At the RPBE + transition-state theory with a kT/h prefactor level, a Si dangling bond (backed by two Si and one Ge, a centre of the Pb family) near the interface of SiO2 on Si0.5Ge0.5(001) with the in-plane lattice parameter of the Si0.5Ge0.5 fixed to that of Si (0.9 Å into the Si0.5Ge0.5 from interface 1, total charge 0, reaction: Si-H → bare Si + H in a nearby bond) (remark: one path at one site in one model; more than one step, with one saddle converged; the same calculation in HSE06 missed its lab check) shows a log10 of the ZPE-corrected forward rate constant in s⁻¹ at 125 °C of -15.5 and a log10 of the ZPE-corrected forward rate constant in s⁻¹ at 400 °C of -3.7.
According to r²SCAN+rVV10 + transition-state theory with a kT/h prefactor, a Ge dangling bond (backed by two Ge and one O) near the interface of GeO2 on Ge(001) (0.9 Å into the Ge from interface 1, total charge 0, reaction: among the atoms of Ge-H + HCl, a step that breaks Ge-H and O-H and forms Ge-Cl and H-H) (remark: one path at one site in one model; a more direct path may be much lower; not checked against measurements) has a log10 of the ZPE-corrected forward rate constant in s⁻¹ at 125 °C of -0.2 and a log10 of the ZPE-corrected forward rate constant in s⁻¹ at 400 °C of 5.4.
At the HSE06 + transition-state theory with a kT/h prefactor level, a C dangling bond (three Si back bonds) near the interface of SiO2 with the polar faces of 4H-SiC (0.8 Å into the 4H-SiC from interface 2, the C face, (000-1), of 4H-SiC against SiO2, total charge -1, reaction: C-H + H in a bond of the channel → bare C + H2) (remark: one path at one site in one model; the bonds that change differ from those named; more than one step, with one saddle converged; only one step of a longer route, starting from an intermediate; the bond breaks after this top; this method missed its lab check) shows a log10 of the ZPE-corrected forward rate constant in s⁻¹ at 125 °C of -30.5, a log10 of the ZPE-corrected forward rate constant in s⁻¹ at 400 °C of -12.6, a log10 of the ZPE-corrected reverse rate constant in s⁻¹ at 125 °C of -15.4 and a log10 of the ZPE-corrected reverse rate constant in s⁻¹ at 400 °C of -3.6.
According to RPBE + transition-state theory with a kT/h prefactor, a regular Al-O bond near the interface of Al2O3 on GaN(0001) (1.1 Å into the amorphous Al2O3 from interface 2, the N face, (000-1), of GaN against Al2O3, total charge 0, reaction: Al-O + H2 → Al-H + H-O) (remark: one path at one site in one model; not checked against measurements) has a log10 of the ZPE-corrected forward rate constant in s⁻¹ at 125 °C of -10.7, a log10 of the ZPE-corrected forward rate constant in s⁻¹ at 400 °C of -0.8, a log10 of the ZPE-corrected reverse rate constant in s⁻¹ at 125 °C of 9.8 and a log10 of the ZPE-corrected reverse rate constant in s⁻¹ at 400 °C of 11.3.